La on Hf's site in a stack of monoclinic HfO2(010) between TiN(001) electrodes with 7.5 more O per nm², 10.8 Å from the electrode's outer plane at interface 2, in the monoclinic HfO2, at a site bonded to 7 O, 9.4×10¹³ per cm² by DFT-r2SCAN (remark: one site in one model; not checked against measurements) -> energy to form the defect with electrons exchanged at the electrode Fermi level and atoms with dhcp lanthanum and hcp hafnium 2.01 eV